Q: What does HSE06 give for Cu_{Si} in β-silicon carbide (3C polytype, charge 0, spin 3/2, about Td symmetry, nucleus: C with 4 Si at 1.88 to 1.89 Å, 4.76 Å from the atom with the most spin, mean of 12 alike)?
A: The ¹³C hyperfine tensor eigenvalue with the smallest absolute value is 2.62 MHz, the ¹³C hyperfine principal value A_2 (intermediate in magnitude) is 2.65 MHz, the largest-magnitude principal component of the carbon-13 HFC tensor is 6.62 MHz and the core polarisation term of the ¹³C isotropic HFCC is -1.32 MHz.